DFT results

amorphous Si3N4 surface terminated with 4.3 NH2 and 4.3 NH per nm², etch step (*N)2SiF2 + HF(g) → (*N)SiF3 + *NH (HF breaking the Si-N back bond; once the site has reacted with 1 HF), central Si with r(Si–F) = 1.59, 1.61 Å and r(Si–N) = 1.73, 1.75 Å before reaction, scissile bond 1.73 Å, A_cell = 1.16 nm²
functional: HSE06-D3(BJ)//r2SCAN+rVV10 with a CCSD(T) cluster correction
remark: r2SCAN+rVV10 missed its lab check on barriers; its edge-sharing tetrahedra may be unusually reactive; one patch of a glass that a learned potential made; one site of one small amorphous model; the surface is metastable, as it has a lower form
activation barrier relative to the adsorbed reactants: 1.38 eV
relative TS energy (separated reactants = 0): 1.03 eV
energy barrier for the reverse reaction: 1.13 eV

bare Cu(111) surface, Cl atom (bonded to 3 Cu of the surface; one of 2 alike) of reacted SO2Cl2 (split into O2S (on Cu) and 2 × Cl (on Cu)), 1.14 nm⁻² coverage
functional: RPBE ΔSCF on r2SCAN+rVV10 geometries
remark: its lab check passed, but had no case like this; other products may be lower
Cl 2p3/2 core-level binding energy relative to EF (calibrated against one experimental peak): 198.39 eV